DFT results

[RPBE ΔSCF on r2SCAN+rVV10 geometries] TiN(111), with a full layer of O in the places of the next N, surface Ti atom (bonded to 6 N; 3.4 Å below the surface's top heavy atom; one of 12 alike) (remark: its lab check passed, but had no case like this; an idealized termination): core-level Ti 2p3/2 binding-energy shift (relative to the substrate's own line) = -0.07 eV
[PBEsol ΔSCF on r2SCAN+rVV10 geometries] bare C54-TiSi2(001), surface Ti atom (bonded to 2 H and 8 Si, and to B of the adsorbate; 0.1 Å above the adsorbate-free surface's top heavy atom) beside reacted B2H6 (rearranged), coverage 0.64 per nm² (remark: its lab check passed, but had no case like this; the thin slab distorts; the surface is metastable, as it has a lower form; other products may be lower): core-level Ti 2p3/2 binding-energy shift (relative to the substrate's own line) = 0.72 eV